Calculated properties

Crystal, Symmetry, Case, Functional, Remark, Result
Al5NPAs3, Imm2, cell parameters taken from Ga5NPAs3, TASK, -, directionally averaged hole effective mass (harmonic mean) 0.358 m_0
hexagonal cesium nickel fluoride, P63/mmc, alternating spin-up and spin-down (0001) planes, HSE, -, calculated electronic band gap 6.4 eV
WCuSe4, P2/c, -, r²SCAN, doubtful: the result may have an error that comes from the set-up or the analysis, d_avg (Se site to first-shell neighbours) 2.496 Å
Bi2GaBa2, Cmc21, -, PET-MAD-S 1.6 (machine-learned potential), -, volume per atom 40 Å³ per atom